Simulation summary

Nb3W (Pmma, No. 51) / r²SCAN / magnetic moment per atom: 0.00 Bohr magnetons per atom